First-principles data

Within Stillinger-Weber (force field), S3Se2TeZn6 in R3m is found to have a volume of 22 Å³ per atom.